{"formula": "bare W(110) versus amorphous SiO2 with 4.1 OH per nm²", "case": "initial uptake of (tert-butylimido)tris(dimethylamido)tantalum with no inhibitor, precursor at 10 Pa", "xc": "transition-state theory on rev-vdW-DF2//r²SCAN+rVV10 (no better than guessing on published processes)", "remark": "this method missed its lab check on sticking probabilities; first steps on ideal surfaces, not a film's selectivity; one patch of a glass that a learned potential made; the slab has a lower form; this approach missed its lab check on selectivity; uptake on W(110) may be too high", "base-10 logarithm of the uptake rate on W(110) relative to SiO2 at 150 °C": 0.0, "base-10 logarithm of the uptake rate on W(110) relative to SiO2 at 250 °C": 0.0, "base-10 logarithm of the uptake rate on W(110) relative to SiO2 at 350 °C": 0.1}